DFT results

| Crystal | Symmetry | System | Method | Calculated highest occupied to lowest unoccupied eigenvalue gap [eV] |
|---|---|---|---|---|
| cubic ordered Cd0.5Zn0.5In2O4 | F-43m, cubic | O_i (q = 0) center, cell size N_atoms = 28 | HSE06@PBE | 1.986 |